Zn₂La₃ in P4/mmm, no. 123
functional: r2SCAN meta-GGA
electrons per atom (filled shells, La 5d): 2.5
band centre from the Fermi level (filled shells, La 5d): -1.30 eV
electrons per atom (filled shells, La 4f): 0.1
band centre from the Fermi level (filled shells, La 4f): -0.78 eV
electrons per atom (filled shells, Zn 3d): 9.9
band centre from the Fermi level (filled shells, Zn 3d): -7.17 eV

Al₂Fe₆Y₃ in Im3̄m, no. 229
functional: r2SCAN meta-GGA
electrons per atom (filled shells, Y 4d): 2.3
band centre from the Fermi level (filled shells, Y 4d): -1.95 eV
electrons per atom (filled shells, Fe 3d): 6.7
band centre from the Fermi level (filled shells, Fe 3d): -2.47 eV
electrons per atom (filled shells, Al 3p): 2.6
band centre from the Fermi level (filled shells, Al 3p): -2.71 eV

AlYbLiCl₆ in P3̄1c, no. 163
functional: r2SCAN meta-GGA
electrons per atom (filled shells, Yb 5d): 0.8
band centre from the valence band top (filled shells, Yb 5d): -6.26 eV
electrons per atom (filled shells, Yb 4f): 14
band centre from the valence band top (filled shells, Yb 4f): -0.03 eV
electrons per atom (filled shells, Al 3p): 0.8
band centre from the valence band top (filled shells, Al 3p): -7.48 eV

Sr2Cu2Zn15 in R-3m
functional: r2SCAN meta-GGA
electrons per atom (filled shells, Cu 3d): 9.8
band centre from the Fermi level (filled shells, Cu 3d): -2.98 eV
electrons per atom (filled shells, Zn 3d): 10
band centre from the Fermi level (filled shells, Zn 3d): -7.65 eV

La4Ru2Zn in R-3m
functional: r2SCAN meta-GGA
electrons per atom (filled shells, La 5d): 2.2
band centre from the Fermi level (filled shells, La 5d): -1.76 eV
electrons per atom (filled shells, La 4f): 0.2
band centre from the Fermi level (filled shells, La 4f): -1.63 eV
electrons per atom (filled shells, Ru 4d): 7.5
band centre from the Fermi level (filled shells, Ru 4d): -1.90 eV

AuAgPdFe in P4mm, no. 99
functional: r2SCAN meta-GGA
electrons per atom (filled shells, Fe 3d): 6.5
band centre from the Fermi level (filled shells, Fe 3d): -3.37 eV
electrons per atom (filled shells, Pd 4d): 9.4
band centre from the Fermi level (filled shells, Pd 4d): -2.97 eV
electrons per atom (filled shells, Ag 4d): 9.9
band centre from the Fermi level (filled shells, Ag 4d): -4.58 eV

SnGaZr in Cmcm, no. 63
functional: r2SCAN meta-GGA
electrons per atom (filled shells, Zr 4d): 3.1
band centre from the Fermi level (filled shells, Zr 4d): -1.82 eV
electrons per atom (filled shells, Ga 4s): 1.1
band centre from the Fermi level (filled shells, Ga 4s): -6.36 eV
electrons per atom (filled shells, Ga 4p): 2.2
band centre from the Fermi level (filled shells, Ga 4p): -2.67 eV

VAlSr₂O₆ in Fm3̄m, no. 225
functional: r2SCAN meta-GGA
electrons per atom (filled shells, Al 3p): 0.6
band centre from the valence band top (filled shells, Al 3p): -4.29 eV
electrons per atom (filled shells, V 3d): 2.9
band centre from the valence band top (filled shells, V 3d): -4.02 eV
electrons per atom (filled shells, O 2p): 5.1
band centre from the valence band top (filled shells, O 2p): -2.53 eV

Ni₄Ag₃YO₁₂ in Im3̄, no. 204
functional: r2SCAN+U
electrons per atom (filled shells, Ag 4d): 9.1
band centre from the Fermi level (filled shells, Ag 4d): -4.25 eV
electrons per atom (filled shells, Y 4d): 1.1
band centre from the Fermi level (filled shells, Y 4d): -3.38 eV
electrons per atom (filled shells, Ni 3d): 8.0
band centre from the Fermi level (filled shells, Ni 3d): -3.72 eV

Sr4In5Ge2 in P2/m
functional: r2SCAN meta-GGA
electrons per atom (filled shells, In 5s): 1.3
band centre from the Fermi level (filled shells, In 5s): -5.40 eV
electrons per atom (filled shells, In 5p): 2.5
band centre from the Fermi level (filled shells, In 5p): -2.03 eV
electrons per atom (filled shells, Ge 4s): 1.4
band centre from the Fermi level (filled shells, Ge 4s): -8.63 eV

Ni₄TiGe in C2/m, no. 12
functional: r2SCAN meta-GGA
electrons per atom (filled shells, Ge 4p): 3.2
band centre from the Fermi level (filled shells, Ge 4p): -4.68 eV

AgRh₅Sc₆ in Immm, no. 71
functional: r2SCAN meta-GGA
electrons per atom (filled shells, Sc 3d): 1.8
band centre from the Fermi level (filled shells, Sc 3d): -2.54 eV
electrons per atom (filled shells, Rh 4d): 8.4
band centre from the Fermi level (filled shells, Rh 4d): -2.87 eV
electrons per atom (filled shells, Ag 4d): 9.7
band centre from the Fermi level (filled shells, Ag 4d): -5.86 eV

Nb₅InCa₁₀O₂₄ in P1, no. 1
functional: r2SCAN meta-GGA
electrons per atom (filled shells, O 2p): 5.1
band centre from the valence band top (filled shells, O 2p): -1.81 eV

ordered Cs₀.₅K₁.₅ZnSn in Pm, no. 6
functional: r2SCAN meta-GGA
electrons per atom (filled shells, Sn 5s): 1.7
band centre from the valence band top (filled shells, Sn 5s): -6.46 eV
electrons per atom (filled shells, Sn 5p): 4.0
band centre from the valence band top (filled shells, Sn 5p): -1.10 eV

La₅AsTe₅ in C2/m, no. 12
functional: r2SCAN+rVV10
electrons per atom (filled shells, La 5d): 2.0
electrons per atom (filled shells, La 4f): 0.2
band centre from the Fermi level (filled shells, La 4f): -2.44 eV
electrons per atom (filled shells, As 4s): 1.5
band centre from the Fermi level (filled shells, As 4s): -10.60 eV
electrons per atom (filled shells, As 4p): 3.8

Zn₂Cu₈Mn in P1̄, no. 2
functional: r2SCAN meta-GGA
electrons per atom (filled shells, Mn 3d): 5.7
band centre from the Fermi level (filled shells, Mn 3d): -3.25 eV
electrons per atom (filled shells, Cu 3d): 9.8
band centre from the Fermi level (filled shells, Cu 3d): -3.24 eV
electrons per atom (filled shells, Zn 3d): 10
band centre from the Fermi level (filled shells, Zn 3d): -7.72 eV

Rh₂FeSe₄ in C2/m, no. 12
functional: r2SCAN meta-GGA
electrons per atom (filled shells, Fe 3d): 6.5
band centre from the valence band top (filled shells, Fe 3d): -3.16 eV
electrons per atom (filled shells, Rh 4d): 8.0
band centre from the valence band top (filled shells, Rh 4d): -2.83 eV
electrons per atom (filled shells, Se 4p): 4.4
band centre from the valence band top (filled shells, Se 4p): -3.87 eV

C12H24Br2FeN24O6 in P-1
functional: r2SCAN+rVV10
electrons per atom (filled shells, Fe 3d): 6.5
band centre from the valence band top (filled shells, Fe 3d): -0.90 eV
electrons per atom (filled shells, C 2p): 2.2
band centre from the valence band top (filled shells, C 2p): -6.68 eV
electrons per atom (filled shells, O 2p): 5.0
band centre from the valence band top (filled shells, O 2p): -5.49 eV

SnPd₂Sb in P6̄m2, no. 187
functional: r2SCAN meta-GGA
electrons per atom (filled shells, Pd 4d): 9.3
band centre from the Fermi level (filled shells, Pd 4d): -3.55 eV
electrons per atom (filled shells, Sn 5s): 1.5
band centre from the Fermi level (filled shells, Sn 5s): -7.53 eV
electrons per atom (filled shells, Sn 5p): 2.5
band centre from the Fermi level (filled shells, Sn 5p): -3.25 eV

tellurium dioxide in Fdd2, no. 43
functional: r2SCAN meta-GGA
electrons per atom (filled shells, Te 5s): 1.4
band centre from the valence band top (filled shells, Te 5s): -8.19 eV
electrons per atom (filled shells, Te 5p): 1.9
band centre from the valence band top (filled shells, Te 5p): -4.44 eV
electrons per atom (filled shells, O 2p): 5.0
band centre from the valence band top (filled shells, O 2p): -2.87 eV

Fe₈Nb₃Zr in R3m, no. 160
functional: r2SCAN meta-GGA
electrons per atom (filled shells, Zr 4d): 3.2
band centre from the Fermi level (filled shells, Zr 4d): -2.48 eV
electrons per atom (filled shells, Nb 4d): 4.3
band centre from the Fermi level (filled shells, Nb 4d): -2.24 eV
electrons per atom (filled shells, Fe 3d): 6.7
band centre from the Fermi level (filled shells, Fe 3d): -2.64 eV

RhNiO₄ in I4₁md, no. 109
functional: r2SCAN+U
electrons per atom (filled shells, Ni 3d): 8.0
band centre from the Fermi level (filled shells, Ni 3d): -3.64 eV
electrons per atom (filled shells, Rh 4d): 6.7
band centre from the Fermi level (filled shells, Rh 4d): -4.10 eV
electrons per atom (filled shells, O 2p): 4.8
band centre from the Fermi level (filled shells, O 2p): -3.79 eV

Ga₂InMg₈ in P1̄, no. 2
functional: r2SCAN meta-GGA
electrons per atom (filled shells, Ga 4p): 3.4
band centre from the Fermi level (filled shells, Ga 4p): -2.65 eV

LaZn2Si2 in I4/mmm
functional: r2SCAN meta-GGA
electrons per atom (filled shells, La 5d): 2.5
band centre from the Fermi level (filled shells, La 5d): -3.09 eV
electrons per atom (filled shells, La 4f): 0.2
band centre from the Fermi level (filled shells, La 4f): -1.80 eV
electrons per atom (filled shells, Zn 3d): 9.9
band centre from the Fermi level (filled shells, Zn 3d): -8.11 eV